Simulation summary

α-cristobalite SiO2(101) (4.9 single silanols per nm²) with adsorbed Pt(PF3)4, not dissociated, surface concentration 0.61E14 cm-2 by r2SCAN+rVV10 => shortest hydrogen bond (O-H···F, from the surface's H to the acceptor) 2.17 Å, largest change in P-F bond length on adsorption 0.017 Å